Simulation summary

When Bi4Si3O12 [I-43d] is calculated with r²SCAN+rVV10, the self-trapping energy of the hole polaron is 0.27 eV and the ε_STH − ε_VBM is 0.87 eV. When Al3InP4 [P-43m] is calculated with r²SCAN (remark: no self-trapped carrier was found), the self-trapping energy of the hole polaron is 0.00 eV. When Zn3MgO4 [Cmcm] is calculated with r²SCAN (remark: no self-trapped carrier was found), the self-trapping energy of the hole polaron is 0.00 eV. When LiGa2ZrTa3O13 [P21] is calculated with r²SCAN, the self-trapping energy of the hole polaron is 1.05 eV and the ε_STH − ε_VBM is 2.39 eV.